Simulation summary

At the DFT (r2SCAN) level, V-phase AlSc$_2$Si$_2$ shows a net spin moment of 0.00 μB/atom.
At the DFT (r2SCAN) level, TiZr$_2$Mg$_2$ (I4/mmm) shows a net spin moment of 0.00 μB/atom.
At the DFT (r2SCAN) level, Pt$_5$Co$_4$ (I4/mmm) shows a net spin moment of 1.12 μB/atom.
According to r2SCAN+rVV10, In2AlAsSe3 (P1) has a net spin moment of 0.00 μB/atom.
At the DFT (r2SCAN) level, Ni$_2$YGe$_2$ (I4/mmm) shows a net spin moment of 0.00 μB/atom.
At the DFT (r2SCAN) level, ZrSc$_2$O$_5$ (Pnma) shows a net spin moment of 0.00 μB/atom.
According to r2SCAN+rVV10, W$_2$O$_3$I$_4$ (C2/m) (remark: the magnetic order is undecided) has a net spin moment of 0.05 μB/atom.
At the HSE06+D3 level, SnHgS$_3$ (Cmc2$_1$) shows a net spin moment of 0.00 μB/atom.
According to DFT (r2SCAN), GaAg$_3$Sc$_4$ (P4/mmm) has a net spin moment of 0.00 μB/atom.
According to r2SCAN+rVV10, NiSc$_2$S (Cmcm) has a net spin moment of 0.00 μB/atom.
According to DFT (r2SCAN), Zr5TaC6 (C2/m) has a net spin moment of 0.00 μB/atom.
In the lab, CrO2 (tetragonal, P42/mnm) shows a saturation moment per atom of 0.667 μB (low temperature). At the DFT (r2SCAN) level, chromium(IV) oxide (Pnma) shows a net spin moment of 0.67 μB/atom.
According to hybrid DFT (HSE06), GaInZnTe$_4$ (I$\bar{4}$) has a net spin moment of 0.00 μB/atom.
According to DFT (r2SCAN), Co$_3$Ta$_2$Ge (P6$_3$/mmc) has a net spin moment of 0.00 μB/atom.
According to DFT (r2SCAN), Al$_8$W$_3$ (C2/m) has a net spin moment of 0.00 μB/atom.
According to rev-vdW-DF2, GaRhSr$_2$ (R3m) has a net spin moment of 0.00 μB/atom.
At the r2SCAN+U+rVV10 level, A-site-ordered perovskite Fe$_4$Cu$_3$NdO$_{12}$ (remark: 4f moments left out) shows a net spin moment of 0.00 μB/atom.
According to r2SCAN+U, FeVO$_4$·H$_2$O (P$\bar{1}$) has a net spin moment of 0.00 μB/atom.
According to DFT (r2SCAN), Co$_4$ThPr (Pmmm) (remark: 4f moments left out) has a net spin moment of 0.00 μB/atom.
According to DFT (r2SCAN), Ti2N (Fd-3m) has a net spin moment of 0.00 μB/atom.
According to DFT (r2SCAN), GaAuMg (P$\bar{6}$2m) has a net spin moment of 0.00 μB/atom.
At the DFT-PBEsol level, C15 V$_2$Hf shows a net spin moment of 0.00 μB/atom.
At the DFT (r2SCAN) level, Ba$_2$MgB$_2$O$_6$ (R$\bar{3}$m) shows a net spin moment of 0.00 μB/atom.
At the r2SCAN0 level, rutile zinc(II) fluoride shows a net spin moment of 0.00 μB/atom.
According to r2SCAN+U, Fe$_4$NiLi$_3$O$_8$ (C2/m) has a net spin moment of 0.69 μB/atom.
According to DFT (r2SCAN), PtZr$_6$Sb$_2$ (P$\bar{6}$2m) has a net spin moment of 0.00 μB/atom.
At the DFT (r2SCAN) level, AuAg$_3$S$_2$ (R$\bar{3}$m) shows a net spin moment of 0.00 μB/atom.
At the DFT (r2SCAN) level, Pt$_4$CaSi$_2$ (P4$_2$/mnm) shows a net spin moment of 0.00 μB/atom.
According to r2SCAN+U, MnCaB$_2$O$_5$ (P2$_1$/c) has a net spin moment of 0.00 μB/atom.
According to DFT (r2SCAN), zircon-type praseodymium vanadate (remark: 4f moments left out) has a net spin moment of 0.00 μB/atom.
According to DFT (LDA), MAX-phase SnHf$_2$N has a net spin moment of 0.00 μB/atom.
At the DFT (r2SCAN) level, RuScP (P$\bar{6}$2m) shows a net spin moment of 0.00 μB/atom.